Simulation summary

formula	symmetry	case	theory	remark	result
alpha-quartz SiO2	P3221	B on Si's site next to Mg on Si's site, charge -1, C1 symmetry, local vibrational mode: the 3rd highest of 4, in a phonon gap	r²SCAN	-	share of the mode's kinetic energy (on an O 1.37 Å from the defect's B) 0.25; share of the mode's kinetic energy (on a nearby Si, the higher in share of 2 such) 0.23; share of the mode's kinetic energy (on the defect's B) 0.18; share of the mode's kinetic energy (on an O 1.36 Å from the defect's B, the higher in share of 2 such) 0.11; share of the mode's kinetic energy (on a nearby Si, the lower in share of 2 such) 0.11; share of the mode's kinetic energy (on an O 1.36 Å from the defect's B, the lower in share of 2 such) 0.05
monoclinic HfO₂	-	Hᵢ–S_O pair, charge -1, at a 3-fold site of O, C1 symmetry, local vibrational mode: the 2nd highest of 3	r²SCAN	-	share of the mode's kinetic energy (on the defect's H) 0.97
Si	-	C_Si–Al_Si pair, charge -1, C3v symmetry, local vibrational mode: the highest of 2, 2-fold degenerate	r²SCAN	-	share of the mode's kinetic energy (on the defect's C) 0.81; share of the mode's kinetic energy (on a Si 1.97 Å from the defect's C, the highest in share of 3 such) 0.06; share of the mode's kinetic energy (on a Si 1.97 Å from the defect's C, the 2nd highest in share of 3 such) 0.06; share of the mode's kinetic energy (on a Si 1.97 Å from the defect's C, the 3rd highest in share of 3 such) 0.06
4H-SiC	P6₃mc	Hᵢ–Ti_Si pair, 4H polytype, charge -1, Cs symmetry, local vibrational mode: the 2nd highest of 3	r²SCAN	-	share of the mode's kinetic energy (on the defect's H) 0.93; angle of the motion from the c axis (for the defect's H) 25 degrees
GaN	-	Mg_Ga–B_Ga pair, charge -1, C1 symmetry, local vibrational mode: the 5th highest of 8, in a phonon gap	r²SCAN	-	share of the mode's kinetic energy (on an N 1.71 Å from the defect's B) 0.35; share of the mode's kinetic energy (on the defect's B) 0.27; share of the mode's kinetic energy (on an N 1.69 Å from the defect's B) 0.17; share of the mode's kinetic energy (on an N 1.67 Å from the defect's B) 0.02; angle of the motion from the c axis (for the defect's B) 24 degrees
beta-Si₃N₄	-	Hᵢ–Ge_Si pair, charge -1, Cs symmetry, local vibrational mode: the 2nd highest of 2, a bend or wag of H across its bond to N	r²SCAN	may lie within the host's longitudinal optical band	share of the mode's kinetic energy (on the defect's H) 0.47; share of the mode's kinetic energy (on an N 1.01 Å from the defect's H) 0.41; angle of the motion from the c axis (for the defect's H) 90 degrees